First-principles data

| Compound | System | Method | Remark | XPS binding-energy shift of O 1s from the same atom's defect-free value [eV] |
|---|---|---|---|---|
| layer of (100)-oriented o-Hf0.5Zr0.5O2 with an amorphous SiO2 underlayer | O atom (bonded to 1 H at 0.97 Å, 1 Hf at 2.08 Å and 1 Zr at 2.20 Å; bonded to the added H; 3.2 Å into the orthorhombic Hf0.5Zr0.5O2 from the interface) at interstitial H (charge +1; 2.2 Å into the orthorhombic Hf0.5Zr0.5O2 from the interface) in a stack | HSE06 ΔSCF | atoms' shifts narrowly missed their lab check; one small model of the interface; the alloy is an ordered stand-in | 2.10 |